crystal; case; method; remark; result
clean TiN(100) surface; "reaction C2F3O2* + H2 → CF3COOH + H* at a full inhibitor layer of CF3COOH (bound by CF3COOH → C2O2F3* + ½ H2; 5.6 per nm²), supercell area of 1.78 nm²"; rev-vdW-DF2//r²SCAN+rVV10; "r2SCAN+rVV10 missed its lab check on layers' densities and losses; a higher saddle may lie on the way"; "surface reaction barrier starting from the adsorbed state 1.62 eV; transition-state energy relative to the separated reactants 1.59 eV"
a-SiO2 slab with 4.1 surface OH per nm²; "reaction C7H5O2* + H* → PhCOOH at a full inhibitor layer of benzoic acid (bound by PhCOOH + OH* → C7H5O2* + H2O; 3.4 per nm²), supercell area of 1.45 nm²"; ωB97M-V//r²SCAN+rVV10; "r2SCAN+rVV10 missed its lab check on layers' densities and losses; an unconfirmed saddle; one patch of a glass that a learned potential made; the slab has a lower form"; "activation energy (E_act) 0.82 eV; max ΔE‡ from a minimum on the path 0.91 eV"
amorphous HfO2 with 6.7 OH per nm²; "reaction C6H6N* + H2O → aniline + OH* at a full inhibitor layer of aniline (bound by aniline + OH* → C6H6N* + H2O; 4.2 per nm²), 1.19 nm² cell"; r²SCAN+rVV10; "this method missed its lab check on layers' densities and losses; a higher saddle may lie on the way; one patch of a glass that a learned potential made"; "surface reaction barrier starting from the adsorbed state 0.67 eV; transition-state energy relative to the separated reactants -0.38 eV"